First-principles data

a free-standing (111) film of 4 cation layers cut from polar orthorhombic (Pca21) ZrO2 (polar axis c, bare) was studied in one-shot HSE06 on r²SCAN+rVV10 orbitals and geometries (remark: not checked against measurements; the k-mesh can miss a band edge), where its E<sub>vac</sub> − E<sub>CBM</sub>(bulk) at the positive polar face equals 2.03 eV and its electron affinity from the bulk CBM at the negative polar surface equals 3.10 eV.
a freestanding Hf<sub>0.5</sub>Zr<sub>0.5</sub>O<sub>2</sub> membrane with (101) faces and 5 cation layers, derived from the tetragonal P42/nmc polymorph (indexed on a 3.6 × 3.6 × 5.2 Å cell, Hf and Zr in alternate planes, with 4 HF taken up on each face per 45 Å² cell) was studied in r²SCAN+rVV10 (remark: not checked against measurements; it may have no barrier to the lower form; sensitive to the arrangement of H; only metastable; the k-mesh can miss a band edge), where its χ (from bulk CBM, face with higher E<sub>vac</sub>) equals 2.50 eV and its EA (bulk band edge, lower-vacuum-level surface) equals 2.47 eV.
a polar o-phase (Pca21) HfO<sub>2</sub> (100) film with 6 layers of metal ions and vacuum on both sides (polar axis c, with 2 H2O taken up on each face per 25 Å² cell) was studied in HSE06 on r²SCAN+rVV10 geometries (remark: not checked against measurements; sensitive to the arrangement of H; the k-mesh can miss a band edge), where its EA (bulk band edge, mean of both faces) equals 0.81 eV.
a free-standing (100) film of 6 cation layers cut from rutile (P42/mnm) TiO2 (in-plane lattice relaxed, with areas as cut, bare) was studied in one-shot HSE06 on r²SCAN+rVV10 orbitals and geometries (remark: not checked against measurements; one-shot gaps come out too wide in this compound; the k-mesh can miss a band edge), where its EA (bulk band edge, mean of both faces) equals 4.62 eV.